First-principles data

According to r2SCAN+rVV10, NiSi₂(111) [Fm3̄m] on Er₂O₂Se(0001) [P3̄m1] (remark: this method failed a lab check: work of separation) has a work of separation of 1.72 J/m².
At the r2SCAN+rVV10 with HSE06 band edges level, P6422 TaSi2(10-10) on R3m Ga3PO7(11-20) (remark: this method failed a lab check: a barrier's change between two metals on one substrate) shows an electron barrier of 0.779 eV and a hole barrier of 4.69 eV.
At the r2SCAN+rVV10 level, I41md NbP(103) on R-3c ScBO3(10-14) (remark: this method failed a lab check: work of separation) shows a work of separation of 0.790 J/m².
At the r2SCAN+rVV10 level, LaN(100) [Fm3̄m] on BiAlO₃(112̄0) [R3c] shows a work of separation of 1.57 J/m², a shortest distance across of 2.18 Å and an interface dipole of -1.03 eV.
At the r2SCAN+rVV10 level, body-centered cubic La (remark: the magnetic order is undecided) shows a net moment of 0.55 μB/atom.
At the HSE06 + spin-orbit coupling level, Cd0.0625Mg0.9375Se/In0.5625Al0.4375As0.9375P0.0625 on Cd0.0625Mg0.9375Se(110) shows a hole barrier from the first layer into the second of -1.58 eV, a calculated first layer's gap of 3.33 eV and a calculated second layer's gap of 1.20 eV.
According to r2SCAN+rVV10, CaO₂H₂(0001) [P3̄m1] on Ge(111) [Fd3̄m] has a work of separation of 0.271 J/m², a shortest distance across of 2.53 Å and an interface dipole of -0.816 eV.
According to r2SCAN+rVV10 with HSE06 band edges, a Pd(001)/WO₃(010) stack has an electron barrier of 0.110 eV.
At the r2SCAN+rVV10 with HSE06 band edges level, Fm-3m MgO(100) on R-3m RbYS2(0001) shows a valence offset (film less substrate) of -3.92 eV and a conduction offset (film less substrate) of -0.445 eV.
At the r2SCAN+rVV10 with HSE06 band edges level, ZrB₂(101̄1) [P6/mmm] on As₂Te₃(001) [C2/m] (remark: this method failed a lab check: a barrier's change between two metals on one substrate) shows an electron barrier of 0.243 eV and a hole barrier of 0.423 eV.
At the r2SCAN+rVV10 level, SrSn₂As₂(0001) [R3̄m] on YScO₃(110) [Pnma] shows a shortest distance across of 2.13 Å and an interface dipole of 1.44 eV.
At the r2SCAN+rVV10 with HSE06 band edges level, 1L-PtSe₂/1L-Mo₀.₅W₀.₅S₂ (remark: this method failed a lab check: barrier for holes) shows a hole barrier from the lower sheet into the upper of -0.167 eV.
According to r2SCAN+rVV10 with HSE06 band edges, MoSi2N4 on MoSSe has an electron barrier from the lower sheet into the upper of 0.0193 eV.
At the r2SCAN+rVV10 level, YNiSb(100) [F4̄3m] on MgO(100) [Fm3̄m] shows a work of separation of 0.804 J/m², a shortest distance across of 1.99 Å and an interface dipole of 1.38 eV.
According to r2SCAN+rVV10 with HSE06 band edges, the CuBSe₂(101) [I4̄2d]/AlInN₂(100) [Pmc2₁] [wurtzite (11-20)] heterojunction has a valence offset (film less substrate) of 0.717 eV and a conduction offset (film less substrate) of 0.547 eV.
According to r2SCAN+rVV10 with HSE06 band edges, the KPrS₂(0001) [R3̄m]/Al₂O₃(0001) [R3̄c] heterojunction (remark: 4f levels left out) has a valence offset (film less substrate) of 2.71 eV and a conduction offset (film less substrate) of -2.41 eV.
According to r2SCAN+rVV10, GaSb(110) [F4̄3m] on SrCN₂(112̄0) [R3̄m] has a work of separation of 0.695 J/m², a shortest distance across of 2.03 Å and an interface dipole of 2.25 eV.
At the r2SCAN+rVV10 level, Ir(111) on In2O3(01−12) (corundum structure) shows a spacing of 2.12 Å.
At the r2SCAN+rVV10 with HSE06 band edges level, F-43m BeS(110) on Pnnm OsSb2(010), fit 2 shows a valence offset (film less substrate) of -1.98 eV and a conduction offset (film less substrate) of 1.22 eV.
According to r2SCAN+rVV10 with HSE06 band edges, an Ag(001)/corundum-type Al₂O₃(011̄2) stack has an electron barrier of 3.85 eV. Experiment gives Ag on Al2O3 a Schottky barrier for electrons of 2.71 eV (film, 77 K, thermally grown AlOx, 2.5 nm, Fowler-Nordheim tunnelling onset).
According to r2SCAN+rVV10, PdCu₃(110) [Pm3̄m] on SrIn₂P₂(0001) [P6₃/mmc] has a shortest distance across of 2.58 Å and an interface dipole of 0.0285 eV.
At the r2SCAN+rVV10 with HSE06 band edges level, the CaSc₂O₄(001) [Pnma]/GaN(100) [F4̄3m] heterojunction, lattice match 2 shows a valence offset (film less substrate) of -1.13 eV and a conduction offset (film less substrate) of 1.06 eV.
According to r2SCAN with HSE06 band edges, Ga₂AsP(001) with a Tl overlayer (remark: this method failed a lab check: a barrier's change between two contacts on one III–V crystal; this method failed a lab check: a barrier's change between two nitrides or other such compounds on Si or Ge) has an electron barrier of 1.27 eV and a hole barrier of 0.536 eV.
According to r2SCAN+rVV10, Ca₂SiO₄(100) [Pnma] on RbBr(110) [Fm3̄m] has a work of separation of 1.15 J/m², a shortest distance across of 2.86 Å and an interface dipole of -0.491 eV.